compound, case, method, remark, segregation energy from the film's middle (negative if favorable) [eV per Ca]
"free-standing TiO2 in the rutile structure (P42/mnm, (110) slab, thickness = 6 cation layers)", "2×1, bare, 1 Ca for Ti and 1 O vacancy per cell (38 Å²), dopants in the cation layer just beneath the outermost one", one-shot HSE06 on r²SCAN+rVV10 orbitals and geometries, the same calculation in r2SCAN+rVV10 missed its lab check; includes a move of the O vacancy to the surface, -0.130